Simulation summary

With harmonic transition-state theory on optB88-vdW//rev-vdW-DF2, we obtain for the reaction Ru(acac)2(CO)2* + O* → Ru(acac)(CO)2* + CH3C(O)2CHC(CH3)O* on Ru(0001) precovered with 5.0 O per nm² (1.59 nm² cell, acac: acetylacetonate) (remark: the same calculation in rev-vdW-DF2 missed its lab check on clean surfaces' barriers; a lower path, on which other bonds change too, may exist; only an estimate, as no saddle converged; may be too fast, as any rise to the separated fragments isn't counted) a log10 of the forward reaction rate per site in s⁻¹ at unit coverages and 200 °C of 0.8, a log10 of the forward reaction rate per site in s⁻¹ at unit coverages and 300 °C of 3.1 and a log10 of the forward reaction rate per site in s⁻¹ at unit coverages and 400 °C of 4.7.

Calculations on the surface reaction CH2C(O)O(ads) + O(ads) → CHC(O)O(ads) + OH(ads) on Rh(100) with harmonic transition-state theory on optB88-vdW//rev-vdW-DF2 (remark: the same calculation in rev-vdW-DF2 missed its lab check on barriers) yield a log10 of the forward reaction rate per site in s⁻¹ at unit coverages and 200 °C of -0.3, a log10 of the forward reaction rate per site in s⁻¹ at unit coverages and 300 °C of 1.9, a log10 of the forward reaction rate per site in s⁻¹ at unit coverages and 400 °C of 3.5 and a common logarithm of the rate constant of the back reaction in s⁻¹ per site, at 300 °C and unit coverages of 2.9.